Simulation summary

With DFT-r2SCAN, we obtain for Ta3CuAl2C in Fd-3m a wavelength (dip in reflectance) of 430 nm and a reflectance (dip in reflectance) of 40 %.

With DFT-r2SCAN, we obtain for Zr5Ru4Zn in P4/mmm a wavelength (dip in reflectance) of 450 nm and a reflectance (dip in reflectance) of 48 %.

Calculations on Ca5PdZn4 in P4/mmm with DFT-r2SCAN yield a wavelength (dip in reflectance) of 480 nm and a reflectance (dip in reflectance) of 47 %.

With DFT-r2SCAN, we obtain for Sr2AgGa4Sn3 in P-4m2 a wavelength (dip in reflectance) of 490 nm and a reflectance (dip in reflectance) of 56 %.

Calculations on Mg2TiPd9 in P4/mmm with DFT-r2SCAN yield a wavelength (dip in reflectance) of 450 nm and a reflectance (dip in reflectance) of 57 %.

Calculations on YSbTe in P4/nmm with r2SCAN+rVV10 yield a wavelength (dip in reflectance) of 570 nm and a reflectance (dip in reflectance) of 31 %.

With DFT-r2SCAN, we obtain for YFeGe in I4/mmm a wavelength (dip in reflectance) of 430 nm and a reflectance (dip in reflectance) of 38 %.

With DFT-r2SCAN, we obtain for NiGaAl in Pnma a wavelength (dip in reflectance) of 450 nm and a reflectance (dip in reflectance) of 41 %.

With DFT-r2SCAN, we obtain for BaPd2Ge in Cmcm a wavelength (dip in reflectance) of 420 nm and a reflectance (dip in reflectance) of 39 %.

With DFT-r2SCAN, we obtain for AgSn2GeSe4 in P2/m a wavelength (dip in reflectance) of 440 nm and a reflectance (dip in reflectance) of 52 %.

With DFT-r2SCAN, we obtain for Sr2RuNbO6 in I4/m a wavelength (dip in reflectance) of 490 nm and a reflectance (dip in reflectance) of 18 %.

With DFT-r2SCAN, we obtain for YPd2Al2 in P4/nmm a wavelength (dip in reflectance) of 390 nm and a reflectance (dip in reflectance) of 25 %.

Calculations on Rh2Cd5 in Pbam with DFT-r2SCAN yield a wavelength (dip in reflectance) of 430 nm and a reflectance (dip in reflectance) of 38 %.

With DFT-r2SCAN, we obtain for CaNi2In3 in Cmcm a wavelength (dip in reflectance) of 500 nm and a reflectance (dip in reflectance) of 49 %.

Calculations on Co3IrTe8 in C2/m with r2SCAN+rVV10 yield a wavelength (dip in reflectance) of 720 nm and a reflectance (dip in reflectance) of 48 %.

With DFT-r2SCAN, we obtain for Y2Rh3PdGa4 in P-4m2 a wavelength (dip in reflectance) of 570 nm and a reflectance (dip in reflectance) of 50 %.